| Compound | Space group | Theory | Remark | Result |
|---|---|---|---|---|
| La3Y3TaNbSe14 | P1 | DFT-PBE | doubtful | effective mass of electrons 1.22 m₀ |
| Sn5C3 | P-43m | PBE+D3 | - | volume 20.7 Å³/atom |